Calculated properties

Q: What does r2SCAN meta-GGA give for Se on W's site in W (space group Im-3m)?
A: The relaxation volume (216-site supercell) is -0.1 Å³, the distance from the defect atom to the nearest W atom is 2.76 Å and the Bader charge of the Se defect atom is -0.74 e.

Task: estimate the transition-state theory on ωB97M-V//r2SCAN+rVV10 result for the reaction NH2* + EtOH → OEt* + NH3 (EtOH = ethanol) on NH2/NH-terminated amorphous Si3N4 (4.3 NH2/nm², 4.3 NH/nm²) (supercell area 1.16 nm², p_gas = 10 Pa) (remark: r2SCAN+rVV10 missed its lab check on sticking probabilities; its edge-sharing tetrahedra may be unusually reactive; one patch of a glass that a learned potential made; the slab has a lower form; with estimated vibrations).
Answer: log10 of the net rate per site in s⁻¹, ignoring competing reactions (150 °C) -11.2, log10 of the net rate per site in s⁻¹, ignoring competing reactions (250 °C) -9.4, log10 of the net rate per site in s⁻¹, ignoring competing reactions (350 °C) -8.1 and log10 of the net rate per site in s⁻¹, ignoring competing reactions (450 °C) -7.2

Q: What does DFT-LDA give for anatase-type TiO2 with Ti-site co-doping by 2 Sc and 1 W per 8 formula units (configuration: lowest energy found, stress: zero, space group: Cm, axes: ideal anatase with a ≤ b) (remark: not checked against measurements)?
A: The lattice constant a is 3.789 Å, the lattice constant b is 3.798 Å, the lattice constant c is 9.704 Å, the volume per formula unit is 34.91 Å³ and the largest deviation of a cell angle from 90° is 0.2 degrees.

Q: What does r2SCAN meta-GGA give for the 180° domain wall on (110) in polar orthorhombic (Pca21) HfO2 (a twin that exchanges a and b, by the operation (b,-a,-c)) (remark: not checked against measurements)?
A: The change in polarization across the wall (with oxygen staying in its cation tetrahedron) is 104.2 μC/cm².

Task: estimate the r2SCAN meta-GGA result for a Ga atom (bonded to 4 O; 3.64 Å from the defect) at interstitial H (charge +1; as a hydroxyl; nearest metals Ga at 2.3 Å, Zn at 2.4 Å, Zn at 2.7 Å, Zn at 2.7 Å and Ga at 3.2 Å) in amorphous InGaZnO_x (In/Ga/Zn molar ratio 1/3/2) (remark: such values missed their lab check; a learned potential made the glass).
Answer: quadrupole coupling C_Q of ⁷¹Ga 20.9 MHz and field-gradient asymmetry η 0.27

Task: estimate the r2SCAN meta-GGA result for an O atom (bonded to 3 Ga; 2.72 Å from the defect) at interstitial H (charge +1; as a hydroxyl; nearest metals In at 2.3 Å, Zn at 2.4 Å, Zn at 2.4 Å, Ga at 2.7 Å and In at 2.8 Å) in amorphous InGaZnO4 (cooled at 3 K/ps) (remark: such values missed their lab check; a learned potential made the glass; includes a lasting rearrangement of the glass).
Answer: quadrupole coupling C_Q of ¹⁷O 5.10 MHz and field-gradient asymmetry η 0.54

Q: What does transition-state theory on rev-vdW-DF2//r2SCAN+rVV10 give for the reaction O-H* + Ru(tmm)(CO)3 → O-Ru(CO)3(tmm·H)* (Ru(tmm)(CO)3 = tricarbonyl(trimethylenemethane)ruthenium) at a full inhibitor layer of butylphosphonic acid (bound by BuPO3H2 + OH* → PC4H10O3* + H2O; 3.4 per nm²), less one molecule per cell, on a-SiO2 (4.1 OH/nm²) (supercell area 1.45 nm², p_gas = 10 Pa) (remark: not checked against measurements; one patch of a glass that a learned potential made; the product can fall back, so it assumes a further step that takes 1 s; the slab has a lower form; with estimated vibrations)?
A: The log10 of the net rate per site in s⁻¹, ignoring competing reactions (150 °C) is -19.5, the log10 of the net rate per site in s⁻¹, ignoring competing reactions (250 °C) is -18.5 and the log10 of the net rate per site in s⁻¹, ignoring competing reactions (350 °C) is -17.8.

Task: estimate the DFT-LDA result for nitrogen-doped ZrO2, monoclinic P21/c polymorph, 3.12% anion-site substitution, 1.56% of O sites vacant as compensation (pseudomorphic to the polar phase's (111) plane biaxially strained by +2%, adopting its own minimum-energy orientation, Zr32O61N2 cell) (remark: not checked against measurements).
Answer: mean static permittivity (at fixed strain) 20.7, static permittivity normal to the film (at fixed strain, with its long axis at about 55° to the film's normal, its twofold axis at about 55° to the film's normal and the normal within its obtuse angle) 21.0, mean optical permittivity 5.55, lowest principal static permittivity (at fixed strain) 18.0, middle principal static permittivity (at fixed strain) 21.7 and highest principal static permittivity (at fixed strain) 22.5